First-principles data

formula  space group  case  theory  result
MnP₂O₈  No. 15  T = 300 K  r²SCAN+U  third-order anharmonic force in classically sampled thermal configurations as a percent of the harmonic force 13; 100 × τ_4ph⁻¹/τ_total⁻¹ for heat-carrying modes 14; tunnelling contribution as a percentage of thermal conductivity 5
RbAuF₆  No. 148  -  HSE06  high-frequency dielectric constant 2.40; optical refractive index 1.55; birefringence 0.032; sub-bandgap reflectance 0.046; electronic polarizability volume 9.62 Å³ per formula unit